Calculated properties

| Compound | Case | Theory | Remark | Result |
|---|---|---|---|---|
| gaseous SiH3(hfac) | name: (hexafluoroacetylacetonato)silane | G0W0@ωB97X-D3(BJ)//ωB97X-D3(BJ) | not checked against measurements | binding energy of occupied level 25, counted from the highest, with levels of like energy grouped 26.4 eV; binding energy of occupied level 26, counted from the highest, with levels of like energy grouped 33.4 eV; binding energy of occupied level 27, counted from the highest, with levels of like energy grouped 38.6 eV |
| gaseous Cu(nacnac)(SMe2) | name: (dimethyl sulfide)(N,N'-dimethyl-2,4-pentanediiminato)copper | G0W0@ωB97X-D3(BJ)//ωB97X-D3(BJ) | not checked against measurements | binding energy of occupied level 25, counted from the highest, with levels of like energy grouped 17.7 eV; binding energy of occupied level 26, counted from the highest, with levels of like energy grouped 20.2 eV; binding energy of occupied level 27, counted from the highest, with levels of like energy grouped 20.5 eV; binding energy of occupied level 28, counted from the highest, with levels of like energy grouped 21.6 eV; binding energy of occupied level 29, counted from the highest, with levels of like energy grouped 22.0 eV; binding energy of occupied level 30, counted from the highest, with levels of like energy grouped 23.2 eV |